Ga4NP2As (space group Pmm2), C substituting for As, 1 in 4
functional: DFT-r2SCAN
cell length a: 3.686 angstrom
unit cell dimension b: 3.673 angstrom
cell parameter along the c axis: 10.37 angstrom
average bond length at the dopant site (4 nearest neighbors): 2.003 angstrom
volume change per atom: -3.890 %

Zr2VSe6, sheet
functional: DFT-r2SCAN
cell length a: 6.400 angstrom
vertical distance between the top and bottom atoms: 3.103 angstrom

cinnabar (mercury sulfide), point defect Pd_Hg, 1 in 12
functional: r²SCAN+rVV10
cell length a: 4.068 angstrom
cell parameter along the c axis: 9.526 angstrom
average bond length at the dopant site (2 nearest neighbors): 2.356 angstrom
volume change per atom: -3.747 %

Ir1 Mg1 Sc1 Zr1 (space group F4̄3m, #216)
functional: DFT-r2SCAN
cell length a: 6.700 angstrom
ρ: 7.790 g/cm³
⟨d_NN⟩: 2.901 angstrom
closest atom–atom distance: 2.901 angstrom

Ru2CoNi (space group P-6m2)
functional: DFT-r2SCAN
cell length a: 2.627 angstrom
cell parameter along the c axis: 8.182 angstrom

As2 Cu4 Sr1 (space group P4₂/mnm, #136)
functional: DFT-r2SCAN
cell length a: 7.632 angstrom
cell parameter along the c axis: 3.923 angstrom

Cl5 Li1 Pb2 (space group P1, #1)
functional: DFT-PBEsol
cell length a: 5.637 angstrom
unit cell dimension b: 6.676 angstrom
cell parameter along the c axis: 7.321 angstrom
ρ: 4.325 g/cm³
⟨d_NN⟩: 2.585 angstrom
avg. distance from Pb to its 6 NNs: 2.871 angstrom

Ge3 In1 Ir4 Sr2 (space group C222, #21), point defect As_Ge (4-fold site), 1 in 9
functional: DFT-r2SCAN
cell length a: 6.088 angstrom
unit cell dimension b: 6.092 angstrom
cell parameter along the c axis: 10.52 angstrom
average bond length at the dopant site (4 nearest neighbors): 2.614 angstrom
volume change per atom: 0.070 %

Ge7 S3 Se1 Te3 (space group P1, #1)
functional: DFT-PBEsol
cell length a: 3.963 angstrom
unit cell dimension b: 4.157 angstrom
cell parameter along the c axis: 19.98 angstrom

InSnTe, sheet
functional: DFT-r2SCAN
cell length a: 4.475 angstrom
vertical distance between the top and bottom atoms: 9.225 angstrom

Ir1 Sn1 (space group P3̄m1, #164), point defect Si_Sn, 1 in 18
functional: DFT-r2SCAN
cell length a: 3.947 angstrom
cell parameter along the c axis: 5.654 angstrom
average bond length at the dopant site (6 nearest neighbors): 2.429 angstrom
volume change per atom: -1.763 %

Bi1 La1 O6 Sc2 (space group Pmm2, #25), point defect Pb_Bi, 1 in 4
functional: DFT-r2SCAN
cell length a: 3.826 angstrom
unit cell dimension b: 7.822 angstrom
cell parameter along the c axis: 5.009 angstrom
average bond length at the dopant site (4 nearest neighbors): 2.312 angstrom
volume change per atom: 0.277 %